Ge replacing Si (GeSi) in barium aluminum silicide Ba3Al2Si2 (space group Immm, no. 71) (doped with 10% germanium) was studied in RPBE, where its density of states within about 0.4 eV of the Fermi energy equals 0.490 states/eV per atom. Within PBEsol, a (11-20) slab of scandium zinc aluminum oxide ScZnAlO4 (space group R3m, no. 160) (8.0 Å thick film) is found to have an EA of 2.82 eV.